Calculated properties

rubidium oxide (Rb<sub>2</sub>O<sub>2</sub>) (Immm); r²SCAN; average effective mass of the heavier carrier 2.99 m0; electron–hole mass asymmetry (larger mean mass divided by smaller) 4.18